First-principles data

At the PET-OMat-S (machine-learned potential) level, Cu<sub>3</sub>AgHg<sub>2</sub>Si<sub>2</sub>S<sub>8</sub> (space group P1) shows a transverse speed of sound in a polycrystal of 2.161 km/s and an elastic Debye temperature of 264.1 K. At the PBEsol level, Zr<sub>2</sub>Ru<sub>3</sub>NiSi<sub>2</sub>Ge (space group Amm2) shows a transverse speed of sound in a polycrystal of 2.905 km/s and an elastic Debye temperature of 395.3 K. According to PET-OMat-S (machine-learned potential), Ru<sub>2</sub>Ni<sub>6</sub>SiGe<sub>3</sub> (space group Pm) has a transverse speed of sound in a polycrystal of 2.425 km/s and an elastic Debye temperature of 351.8 K. According to PET-OMat-S (machine-learned potential), Li3PTe2Se2 (space group Pc) has a transverse speed of sound in a polycrystal of 1.562 km/s and an elastic Debye temperature of 173.9 K. According to PBEsol, Ni<sub>5</sub>Al (space group P-62m) has a transverse speed of sound in a polycrystal of 3.167 km/s and an elastic Debye temperature of 479.3 K. According to r²SCAN, BeZnCd<sub>2</sub>SeTe<sub>3</sub> (space group Cm) has a transverse speed of sound in a polycrystal of 1.907 km/s and an elastic Debye temperature of 207.8 K. At the SevenNet-0 (machine-learned potential) level, Ba8Zn3HgAs2P6 (space group P1) shows a transverse speed of sound in a polycrystal of 1.680 km/s and an elastic Debye temperature of 176.3 K. At the SevenNet-0 (machine-learned potential) level, Ca<sub>3</sub>HfSn<sub>2</sub>N<sub>6</sub> (space group C2/m) shows a transverse speed of sound in a polycrystal of 3.171 km/s and an elastic Debye temperature of 444.1 K. At the r²SCAN level, Ba3Sr3Bi2SbCl3 (space group Cm) shows a transverse speed of sound in a polycrystal of 1.379 km/s and an elastic Debye temperature of 136.1 K. At the PET-OMAD-S (machine-learned potential) level, Cu4SnSiSe2Te4 (space group Cm) shows a transverse speed of sound in a polycrystal of 1.843 km/s and an elastic Debye temperature of 210.9 K. According to PET-OMat-S (machine-learned potential), NiCu<sub>3</sub>Ru<sub>5</sub> (space group Imm2) has a transverse speed of sound in a polycrystal of 3.025 km/s and an elastic Debye temperature of 428.9 K. At the PBEsol level, InAl3As3P (space group Pm) shows a transverse speed of sound in a polycrystal of 3.052 km/s and an elastic Debye temperature of 353.6 K. According to PBEsol, TiNb<sub>2</sub>Mn<sub>3</sub> (space group P4/mmm) has a transverse speed of sound in a polycrystal of 3.284 km/s and an elastic Debye temperature of 460.3 K. According to HISS, Li<sub>3</sub>AcAsP (space group C2/m) has a transverse speed of sound in a polycrystal of 2.911 km/s and an elastic Debye temperature of 354.4 K. At the PBEsol level, SrCa<sub>5</sub>S<sub>6</sub> (space group C2/m) shows a transverse speed of sound in a polycrystal of 3.737 km/s and an elastic Debye temperature of 432.7 K. According to r²SCAN, Ta<sub>4</sub>ReWMn<sub>2</sub> (space group Pmm2) has a transverse speed of sound in a polycrystal of 2.727 km/s and an elastic Debye temperature of 364.5 K. At the MACE-MPA-0 (machine-learned potential) level, Ta<sub>2</sub>AgPd<sub>3</sub>Cu<sub>2</sub> (space group I4/mmm) shows a transverse speed of sound in a polycrystal of 2.054 km/s and an elastic Debye temperature of 276.1 K. At the PET-OMAD-S (machine-learned potential) level, Ta<sub>5</sub>W<sub>3</sub> (space group R32) shows a transverse speed of sound in a polycrystal of 2.216 km/s and an elastic Debye temperature of 286.6 K. At the MACE-MPA-0 (machine-learned potential) level, K2Rb3AuO2Te (space group Pmm2) shows a transverse speed of sound in a polycrystal of 1.702 km/s and an elastic Debye temperature of 176.3 K. At the SevenNet-l3i5 (machine-learned potential) level, AcLaTl<sub>2</sub>Te<sub>3</sub>Se (space group Pm) shows a transverse speed of sound in a polycrystal of 1.262 km/s and an elastic Debye temperature of 123.8 K. At the PBEsol level, TiCo<sub>8</sub> (space group I4/mmm) shows a transverse speed of sound in a polycrystal of 3.426 km/s and an elastic Debye temperature of 515.4 K. At the PBEsol level, Fe<sub>4</sub>CoGa (space group P4/mmm) shows a transverse speed of sound in a polycrystal of 3.004 km/s and an elastic Debye temperature of 446.6 K. At the Stillinger-Weber (force field) level, CdHg3S2TeSe (space group Amm2) shows a transverse speed of sound in a polycrystal of 1.712 km/s and an elastic Debye temperature of 188.5 K. At the r²SCAN level, Sn<sub>3</sub>Si<sub>3</sub>N<sub>8</sub> (space group Imm2) shows a transverse speed of sound in a polycrystal of 4.402 km/s and an elastic Debye temperature of 662.9 K.